Computed values

| Crystal | Case | Functional | Remark | Switching barrier [meV per formula unit] |
|---|---|---|---|---|
| wurtzite GaN co-doped with Zn (16.7% of cation sites) and Si (16.7% of cation sites) | (0001) film biaxially strained by -2%, one Ga32Zn8Si8N48 SQS, P reversal in 48 f.u., lowest path found, path unconstrained | HSE06 on r²SCAN+rVV10 geometries | not checked against measurements | 112.1 |